With DFT-r2SCAN, we obtain for a pair made of an O monovacancy and an O monovacancy (V_O–V_O) in wurtzite BeO (charge state +2) (remark: such values missed their lab check, which had only other elements) a Be 1s binding energy shift relative to defect-free bulk in the initial-state approximation (single atom 1.3 Å from the defect centre) of 1.62 eV, an initial-state Be 1s core-level binding energy shift relative to the pristine crystal, averaged over 2 atoms at 2.1 Å from the defect center (lower value of 2 inequivalent site types at that distance) of 1.39 eV, an initial-state ΔE_B(Be 1s) w.r.t. perfect crystal (one atom at r = 2.1 Å from defect center, higher-valued of 2 site types at this r) of 1.57 eV, a Be 1s binding energy shift relative to defect-free bulk in the initial-state approximation (single atom 2.9 Å from the defect centre) of 1.18 eV and a Be 1s core-electron binding energy shift ΔCEBE referenced to defect-free bulk (initial-state model, mean of 2 atoms at a distance of 3.0 Å from the defect centre) of 1.52 eV.